Calculated properties

r²SCAN gives an In atom (bonded to 5 O; to 6 O without the defect; 2.49 Å from the defect) at interstitial H (charge +1; as a hydroxyl; nearest metals In at 2.5 Å, In at 2.6 Å, Ga at 2.6 Å, In at 2.6 Å and In at 2.7 Å) in In-Ga-O in the amorphous phase (In:Ga at. ratio 2:1) (remark: not checked against measurements; a learned potential made the glass; without the cell's charged background, about 0.2 eV higher per unit of positive charge; with the core hole its sign may differ) an initial-state In 1s core-level shift (CLS) from the mean In binding energy in the defect-free film of 0.20 eV and an initial-state In 1s core-level shift (CLS) from the same atom's binding energy in the pristine structure of 0.34 eV.
LAK on r²SCAN geometries predicts that a Ga atom (bonded to 4 O; 3.82 Å from the defect) at an O vacancy (charge +2; the missing O was bonded to 1 Ga and 2 Zn; nearest metals Zn at 2.3 Å, Ga at 2.3 Å, Ga at 3.0 Å, Zn at 3.2 Å and Ga at 3.8 Å) in a-InGaZnO4 (low density, 5.53 g/cc) (remark: such values missed their lab check; a learned potential made the glass; includes a lasting rearrangement of the glass) has a NQCC C_Q for Ga-71 of -20.5 MHz.